compound  system  functional  remark  result
bilayer of SnSSe (Se-Sn-S from the bottom) on ZrSe$_{2}$ in AbC AcB stacking  site order bottom to top, uppercase = anion, coherently strained layers  LDA  not checked against measurements  energy of the valence band top measured from the vacuum level above -5.856 eV; CBM energy referenced to the top-surface vacuum level -5.617 eV
clean Ir(111)  C atom (bonded to 3 H and C; one of 3 alike) of intact adsorbed tBuNH2, 0.98 nm⁻² coverage  r²SCAN ΔSCF on r²SCAN+rVV10 geometries  not checked against measurements  core-level C 1s binding-energy shift (relative to C bonded to 3 H and C in gaseous tBuNH2, after adding the adsorbate-free surface's work function) -0.44 eV; initial-state part of the C 1s shift (relative to C bonded to 3 H and C in gaseous tBuNH2, after adding the adsorbate-free surface's work function) 1.72 eV; final-state (screening) part of the C 1s shift (relative to C bonded to 3 H and C in gaseous tBuNH2, after adding the adsorbate-free surface's work function) -2.16 eV